Computed values

* monoclinic hafnium(IV) oxide (space group P21/c, no. 14), iron dopant on a hafnium site (Fe_Hf), charge -2, spin 2, about C1 symmetry, nucleus: O with 3 Hf at 2.09 to 2.15 Å, 2.45 Å from the atom with the most spin: r2SCAN on HSE06 geometries (remark: in a test radical the isotropic part was over 25% off the all-electron value) isotropic ¹⁷O hyperfine coupling a -5.82 MHz, axial ¹⁷O hyperfine coupling b (A∥ = a + 2b) -1.52 MHz
* the gas-phase reaction Ti(OMe)4(thf) → Ti(OMe)4 + THF, thf: tetrahydrofuran: CCSD(T)//PBE0-D3(BJ) (remark: not checked against measurements) bond dissociation enthalpy at 298 K 52.8 kJ/mol
* pristine W(110), ordered monolayer of the sulfonic acid C10H5F17O3S (R-SO3H → RSO3* + ½ H2, R = 1H,1H,2H,2H-perfluorodecyl), 2.36 molecules per nm², 1 per cell: rev-vdW-DF2 (remark: this kind of calculation missed its lab check; such changes were mostly too negative) change in work function on coating -1.74 eV
* SiH2F2 on Si-terminated CoSi2(111): detailed balance with unit sticking on optB88-vdW//rev-vdW-DF2 (remark: the same calculation in rev-vdW-DF2 missed its lab check on binding energies) log10 of the desorption rate constant in s⁻¹ (200 °C) 12.6, log10 of the desorption rate constant in s⁻¹ (300 °C) 12.9, log10 of the desorption rate constant in s⁻¹ (400 °C) 13.1
* amorphous indium gallium zinc oxide with an atomic ratio of In:Ga:Zn = 10:1:1, O atom (bonded to 3 In; 2.69 Å from the defect) at an O vacancy (charge 0; the missing O was bonded to 3 In; nearest metals In at 1.4 Å, In at 2.1 Å, In at 2.2 Å, In at 3.2 Å and In at 3.6 Å): r2SCAN (remark: not checked against measurements; a learned potential made the glass; with the core hole its sign may differ) initial-state O 1s binding-energy shift (relative to its element's mean in the defect-free film) 0.04 eV, initial-state O 1s binding-energy shift (relative to the same atom without the defect) -0.21 eV
* gaseous Al(CH3)2Cp, 10 Pa in 100 Pa of N2: unimolecular rate theory on ωB97M(2)//PBE0-D3(BJ) (remark: the same calculation in ωB97M-V missed its lab check on main-group rates) log10 of an upper bound on the total one-step unimolecular decomposition rate in s⁻¹ (100 °C) -27.3, log10 of an upper bound on the total one-step unimolecular decomposition rate in s⁻¹ (200 °C) -17.9, log10 of an upper bound on the total one-step unimolecular decomposition rate in s⁻¹ (300 °C) -11.4, log10 of an upper bound on the total one-step unimolecular decomposition rate in s⁻¹ (400 °C) -6.8, temperature at which an upper bound on the total one-step unimolecular decomposition rate reaches 0.01 s⁻¹ 555 °C
* Co_Rh at the Σ5 (310)[001] STGB of CsCl-type RhAl, substituting for Rh 2.1 Å from the boundary plane, one solute atom per 0.84 nm²: r2SCAN (remark: not checked against measurements) segregation energy from a substitutional site in bulk RhAl (negative if bound) 0.20 eV
* amorphous In2O3, O atom (neighbours In at 2.12 Å (which has 5 O), In at 2.15 Å (6 O), In at 2.19 Å (5 O), In at 2.20 Å (5 O)), defect-free, quenched sample 4, 1 eV broadening, energy scale calibrated to ZnO's measured peak: r2SCAN with half a core hole (remark: not checked against measurements; a learned potential made the glass) peak cross-section of the O K-edge absorption (1st of 3 peaks) 1.33 Mb, peak cross-section of the O K-edge absorption (2nd of 3 peaks) 0.78 Mb, peak cross-section of the O K-edge absorption (3rd of 3 peaks) 0.84 Mb
* methylated amorphous SiO2 (a model of SiOCH), with 2.8 Si-CH3 and 1.4 OH per nm², reaction O-H* + Ru(cymene)(chd) → O-Ru(cymene)(chd·H)* (Ru(cymene)(chd) = (1,3-cyclohexadiene)(p-cymene)ruthenium) at a full inhibitor layer of bis(dimethylamino)dimethylsilane (bound by SiMe2(NMe2)2 + H* → SiC4H12N* + C2H7N; 0.7 per nm²), 1.45 nm² cell, gas at 10 Pa: transition-state theory on rev-vdW-DF2//r2SCAN+rVV10 (remark: not checked against measurements; from a constrained structure, not a true saddle; one patch of a glass that a learned potential made; the slab may have a lower form; with estimated vibrations) Arrhenius activation energy of the reaction from the adsorbed state (250 °C) 1.90 eV, log10 of the rate constant of the reaction from the adsorbed state in s⁻¹ (250 °C) -6.5, log10 of the reverse rate constant in s⁻¹ (250 °C) -0.3, log10 of the forward rate per site in s⁻¹, ignoring the reverse reaction (250 °C) -15.0
* 6-atom Au cluster on Ru(0001), with a full layer of H in fcc hollows, unreacted with the surface: PBEsol (remark: the same calculation in r2SCAN+rVV10 missed its lab check; a larger cell may hold a lower, longer shape; rests on an intact structure that is metastable against reacting with the surface) energy of the heaped or upright form less the flat-lying form 0.06 eV
* gaseous TeMe(NCO)⁺, doublet, cation of: (isocyanato)(methyl)tellurium: ωB97X-D3(BJ) Te-C distance (center to ligand) 2.090 Å, Te-N distance 1.932 Å, C-Te-N angle 94 degrees
* antiparallel bilayer of HfS2 on GaS sliding from AbbA BaC to AbbA CbA stacking, sites lettered from the bottom, anions in capitals, strained to a common lattice: r2SCAN+rVV10 (remark: not checked against measurements) lattice constant 3.600 Å, biaxial strain of the GaS layer 0.67 %, biaxial strain of the HfS2 layer -0.74 %, change in the electrostatic potential step (vacuum above minus below) -20.6 mV, switchable 2D polarization (half the magnitude of the change in the vertical dipole per area) 0.091 pC/m, interlayer binding energy (in AbbA CbA stacking) 16.45 meV/Å²
* atomic Si adsorbed on Mo(111): RPBE//rev-vdW-DF2 (remark: the same calculation in rev-vdW-DF2 missed its lab check) formation energy (against SiH4(g) and H2(g)) -1.67 eV
* removal of one bromine atom from an isolated CHBrI molecule to leave CHI: B2GP-PLYP-D3(BJ)//ωB97X-D3(BJ) (remark: not checked against measurements; a ground state's spin is unsure) bond dissociation energy at 0 K 3.11 eV
* Si(100)-(2×1), with one H on each dimer atom, reaction MoOCl4 → MoOCl3* + Cl* (opening one of the surface's Si-Si bonds), 1.18 nm² cell: rev-vdW-DF2//r2SCAN+rVV10 (remark: not checked against measurements; the path was followed in a higher electronic state) reaction energy (from the separated reactants to the adsorbed products) -1.12 eV
* dissociation of adsorbed Al(CH3)3 into adsorbed Al(CH3)2 and CH3 on Al-terminated θ-CuAl2(001) with 4.1 preadsorbed CH3 per nm², 1.46 nm² cell: rev-vdW-DF2 (remark: this method missed its lab check on clean surfaces' barriers; the saddle has no imaginary mode on a rigid slab; the surface itself rearranges) energy of the transition state relative to the gas-phase reactant -0.71 eV, energy of the transition state less that on the clean surface, both relative to the gas 0.11 eV
* amorphous Si3N4 (NH2: 4.3 nm⁻², NH: 4.3 nm⁻²), surface N atom (bonded to 3 Si, and to Hf of the adsorbate; 1.5 Å below the adsorbate-free surface's top heavy atom) beside intact adsorbed Hf(OMe)4, coverage 0.86 per nm²: r2SCAN on r2SCAN+rVV10 geometries (remark: one small patch, and a learned potential made the glass; the surface is metastable, as it has a lower form) Bader charge of N (ground state) -2.21 e, Bader charge of N (with the core hole, counting its charge) -1.70 e
* TiN(001)/a-ZrO2/TiN(001) stack with an interstitial O, 1.9 Å from the electrode's outer plane at interface 1, 8.6×10¹³ per cm²: PBEsol (remark: one site in one model; includes another atom's leaving its site; includes a wider rearrangement of the stack; far spins add noise; not checked against measurements) formation energy at the electrode's Fermi level (against O2 molecules) -5.88 eV
* a-SiO2 with OH:Si = 1:6 (Si36O75H6 cell), one CH4 molecule, at one cell's bottleneck, centred 0.54 Å from the nearest atom of the undisturbed glass, closest contact H to O 2.27 Å, at the transition state: r2SCAN+rVV10 (remark: the glass is a bond-switching model) harmonic wavenumber of the guest with the glass held still (13th highest mode) 200 cm-1, harmonic wavenumber of the guest with the glass held still (14th highest mode) 140 cm-1
* amorphous Al2O3 with 7.2 OH/nm², reaction O-H* + MoO2Cl2 → O-MoO2Cl* + HCl at a full inhibitor layer of phenol (bound by phenol + OH* → C6H5O* + H2O; 3.6 per nm²), 1.11 nm² cell: r2SCAN+rVV10 (remark: an unconfirmed saddle; one patch of a glass that a learned potential made; the slab has a lower form) reacting H-Cl distance at the transition state 1.48 Å, reacting Mo-O distance at the transition state 2.24 Å, reacting O-H distance at the transition state 1.29 Å, reacting Mo-Cl distance at the transition state 3.08 Å
* GaAl7N8 (space group Cm, no. 8), beryllium dopant on a gallium site (Be_Ga), an ordered alloy, with the pure elements as reservoirs: rev-vdW-DF2 with HSE06 band edges (remark: not checked against measurements) formation energy with Fermi level in mid gap -0.43 eV, most stable charge with Fermi level in mid gap -1 e
* GaAs (space group F-43m) doped with 6.9×10²⁰ cm⁻³ S occupying 3.12% of the As sublattice, periodic array of neutral dopants, at the undoped r2SCAN lattice, no spin-orbit coupling: LAK on r2SCAN geometries (remark: not checked against measurements) number of free electrons per dopant 1
* amorphous indium gallium zinc oxide with an atomic ratio of In:Ga:Zn = 5:1:3, In atom (neighbours O at 2.11, 2.17, 2.17, 2.18, 2.29 and 2.32 Å; nearest metal Zn at 3.25 Å; 5.1 Å from the defect) at an O vacancy (charge +1; the missing O was bonded to 3 In and 1 Zn; nearest metals In at 1.9 Å, In at 2.1 Å, In at 2.7 Å, Zn at 2.7 Å and In at 3.6 Å): r2SCAN (remark: a learned potential made the glass; it may ionize in a larger cell; this form is never the stable one in HSE06) net s spin on the atom (in its PAW sphere) 0.003 electrons, net p spin on the atom (in its PAW sphere) 0.001 electrons, net d spin on the atom (in its PAW sphere) 0.001 electrons
* amorphous ternary oxide containing gallium and zinc in a mole ratio of 5 to 1, 12 Zn atoms, defect-free, quenched sample 2: r2SCAN (remark: not checked against measurements; a learned potential made the glass) mean initial-state Zn 1s binding-energy shift (of the 8 bonded to 4 O, relative to the mean of all) 0.08 eV, mean initial-state Zn 1s binding-energy shift (of the 4 bonded to 5 O, relative to the mean of all) -0.17 eV